Simulation summary

compound, theory, remark, work per unit area to separate the interface into two free surfaces [J/m^2]
cubic SrSe (100) with a monoclinic CuAl (001) overlayer, r2SCAN+rVV10, this method failed a lab check: work of separation, 1.00